First-principles data

Task: estimate the HSE06 result for cesium indium gallium selenide (Cs2InGaSe4) (C2, monoclinic) (remark: doubtful: it includes the strain energy of another functional's geometry).
Answer: ΔH_mix relative to CsInSe2 (C2/c) and CsGaSe2 (C2/c) 4.521 meV per atom